Computed values

Interstitial Zn in rock-salt PbSe (Fm-3m) was studied in HSE, where its distance from the Zn atom to its nearest neighbour, Se (charge +2) equals 2.49 Å. Within BEEF-vdW on rescaled rev-vdW-DF2 geometries, substitutional Nb at the Cu site 1.0 Å below the Al-terminated θ-CuAl₂(001) surface (remark: the same calculation in rev-vdW-DF2 missed its lab check on pure metals; reference state: a whole plane shifted sideways, so it may depend on the slab's size) is found to have a segregation energy (from the like site 3.5 Å deep, negative if this site is favored) of -0.60 eV. The reaction N-SiH2(NEt2)* + NH2 → N-SiH2(NH2)* + NEt2 (ligand's substitution by a radical; following N-H* + SiH2(NEt2)2 → N-SiH2(NEt2)* + HNEt2; the grafted Si is bonded to one NH of the surface) on (0001) surface of β-Si₃N₄ covered by 6.0 NH₂ and 6.0 NH per nm² (1.50 nm² simulation cell) was studied in r2SCAN+rVV10, where its zero-point correction to the activation barrier (from the start of the path) equals 0.04 eV, its zero-point correction to the transition-state energy (relative to the separated reactants) equals 0.12 eV and its zero-point correction to the reaction energy (from the separated reactants to the separated products) equals 0.06 eV. the aqueous cleavage of the Si-O bond of Si(CH3)(OH)2-OSiH3 (a cluster model of a low-k organosilicate) by water (1 further explicit water, in pure water, direct path with no adduct) was studied in ωB97M-V/SMD//B3LYP-D4 (remark: this method missed its lab check), where its electronic energy of the reactant complex relative to the separated reactants equals -36.1 kJ/mol, its electronic energy of the transition state relative to the separated reactants (Si-O forms, Si-O breaks and 2 H transfers) equals 78.3 kJ/mol and its electronic energy of the product complex relative to the separated reactants equals -16.3 kJ/mol. polar orthorhombic (Pca21) Hf0.5Zr0.5O2 with Ca on 3.12% of the cation sites and W on 3.12% of the cation sites (stress-free, one quasi-random Hf15Zr15CaWO64 cell) was studied in GGA-PBEsol (remark: not checked against measurements), where its mean optical permittivity equals 5.37. Within HSE, an oxygen–aluminum defect pair (Oᵢ–Al(Zn)) in ZnGaInO₄ (No. 10) (ordered cations, spin moment of 1 μB in the 0 charge state and 0 μB in the -1 charge state) (remark: one charge is never the lowest (negative U)) is found to have a mass-weighted displacement ΔQ between the charge states (0/-1) of 4.05 amu^½ Å and a largest displacement of an atom between the charge states (0/-1) of 0.31 Å. Within HSE, a manganese–aluminum defect pair (MnGa–AlGa) in GaN (charge 0, spin 2, about Cs symmetry, nucleus: Ga with 4 N at 1.92 to 1.95 Å, 3.22 Å from the atom with the most spin, mean of 2 alike) (remark: the isotropic part lacks core polarization) is found to have a principal ⁶⁹Ga hyperfine value (smallest in size) of 12.7 MHz, a principal ⁶⁹Ga hyperfine value (middle in size) of 13.6 MHz and a principal ⁶⁹Ga hyperfine value (largest in size) of 16.0 MHz. Within HSE, Ge on Si's site next to Te on Si's site in diamond cubic Si (Fd-3m) (charge +1, spin 1/2, about C3v symmetry, nucleus: Si with 4 Si at 2.35 to 2.36 Å, 8.17 Å from the atom with the most spin, mean of 6 alike) (remark: probably depends on the cell's size; sensitive to the k-mesh; the isotropic part lacks core polarization) is found to have an isotropic ²⁹Si hyperfine coupling a of -16.5 MHz and an axial ²⁹Si hyperfine coupling b (A∥ = a + 2b) of -0.24 MHz. Mn at the Σ3 (112)[1-10] symmetric tilt grain boundary in fcc Rh (1.41 solute atoms per nm²) was studied in r²SCAN (remark: this method missed its lab check; the solute's site lies off the boundary plane), where its segregation energy from its most stable site in bulk Rh (negative if bound) (most stable site) equals -0.04 eV. Within HSE, a cobalt-on-titanium substitution (CoTi) in rutile (TiO₂) (charge +1, spin 1, about C1 symmetry, nucleus: Ti with 6 O at 1.82 to 2.17 Å, 2.17 Å from the atom with the most spin) (remark: this charge is never the stable one) is found to have a net spin on the atom (in its Voronoi cell) of -0.014 electrons, a net s spin on the atom (in its PAW sphere) of -0.001 electrons, a net p spin on the atom (in its PAW sphere) of -0.002 electrons and a net d spin on the atom (in its PAW sphere) of -0.012 electrons. Within PBEsol ΔSCF on r2SCAN+rVV10 geometries, a C atom (bonded to 3 H and N; one of 3 alike) of intact adsorbed AlH3(NMe3) on pristine Ru(0001) (surface concentration Γ = 0.99 nm⁻²) (remark: not checked against measurements; the hole is probably overscreened in this small cell; a charge-transfer final state, so the main line may lie higher) is found to have a core-level C 1s binding-energy shift (relative to C bonded to 3 H and N in gaseous AlH3(NMe3), after adding the adsorbate-free surface's work function) of 0.46 eV. N on P's site next to P on In's site in zinc-blende InP (F-43m) (charge 0) was studied in r²SCAN, where its Bader charge of P (one atom 1.5 Å from the defect's centre) equals 0.12 e, its Bader charge of In (mean over 3 atoms 2.9 Å from the defect's centre) equals 1.00 e, its Bader charge of P (mean over 3 atoms 3.2 Å from the defect's centre) equals -0.60 e, its Bader charge of In (mean over 5 atoms 4.3 Å from the defect's centre) equals 0.82 e and its Bader charge of P (mean over 3 atoms 5.1 Å from the defect's centre) equals -0.83 e. Within GGA-PBEsol, SnO₂ (No. 136) (rutile-type, [110] uniaxial tension, all other stress components relaxed) is found to have a true tensile stress (at 1% tensile strain) of 3.17 GPa, a true tensile stress (at 2.5% tensile strain) of 7.57 GPa, a true tensile stress (at 5% tensile strain) of 13.9 GPa and a true tensile stress (at 7.5% tensile strain) of 18.6 GPa. a-Ni₄₈Al₁₂O₄₀ (melt-quench structure, FM start, frozen ions, spin-up and spin-down conductivities added) was studied in LDA + Kubo-Greenwood on PBEsol geometries (remark: the same calculation in PBEsol missed its lab check on glasses; spin mixing could raise it; the true value may be far higher, owing to localization; functionals differ widely on it; its elements have begun to separate, so it may depend on the cell's size; a learned potential made the glass), where its residual resistivity equals 374 μΩ cm. Within r²SCAN, WC (No. 187) (structure type WC, [2-1-10] tensile test at a constant 4 GPa confining pressure, otherwise relaxed, stress and strain zeroed after hydrostatic loading) is found to have a distance between the W-C neighbours that the load stretches most (at 27.5% tensile strain) of 2.390 Å and a distance between the W-C neighbours that the load stretches most (at 30% tensile strain) of 2.398 Å. Within LAK on r2SCAN geometries, an O atom (bonded to 1 Ga and 2 Zn; 3.94 Å from the defect) at an O vacancy (charge +2; the missing O was bonded to 1 In, 1 Ga and 1 Zn; nearest metals Zn at 2.5 Å, In at 2.8 Å, Ga at 2.9 Å, Ga at 3.2 Å and Zn at 3.3 Å) in amorphous mixed oxide of indium, gallium and zinc in the atomic proportions 1:2:1 (remark: such values missed their lab check; a learned potential made the glass) is found to have a quadrupole coupling C_Q of ¹⁷O of 4.60 MHz.